DFT results

rev-vdW-DF2 gives the elementary step AlH(CH3O)* → AlH* + CH3O* on the Al-terminated D0₂₃-ZrAl3(110) slab an Al-O bond length in the transition state (breaking bond) of 2.06 angstrom, a modulus of the imaginary harmonic frequency of the transition structure on a rigid slab of 85 cm^-1, a q_Bader(ads) at the TS of -0.78 e and a ZPVE correction to the forward barrier height of -0.02 eV.
rev-vdW-DF2 gives the reaction Al(hfac)I* → AlI* + hfac* on Al/Cu-terminated θ-CuAl2(101) (hfac: hexafluoroacetylacetonate) (remark: the surface itself rearranges) an Al-O bond length in the transition state (breaking bond) of 3.00 angstrom, a modulus of the imaginary harmonic frequency of the transition structure on a rigid slab of 37 cm^-1, a q_Bader(ads) at the TS of -1.75 e and a ZPVE correction to the forward barrier height of -0.05 eV.
rev-vdW-DF2 predicts that the reaction Al(CH3CH(CH2)CH3)2(dmap)* → Al(CH3CH(CH2)CH3)2* + dmap* on Al-terminated Ni2Al3(10-11) (dmap: 1-dimethylamino-2-propoxide) has an Al-O bond length in the transition state (breaking bond) of 3.20 angstrom, a modulus of the imaginary harmonic frequency of the transition structure on a rigid slab of 69 cm^-1 and a ZPVE correction to the forward barrier height of -0.01 eV.
rev-vdW-DF2 gives the reaction Al(dmap)I* → AlI* + dmap* on Al/Cu-terminated η2-CuAl(001) (axes b < c < a) (dmap: 1-dimethylamino-2-propoxide) (remark: DFT didn't follow the whole path) an Al-O bond length in the transition state (breaking bond) of 3.11 angstrom, a modulus of the imaginary harmonic frequency of the transition structure on a rigid slab of 37 cm^-1, a q_Bader(ads) at the TS of -1.27 e and a ZPVE correction to the forward barrier height of -0.03 eV.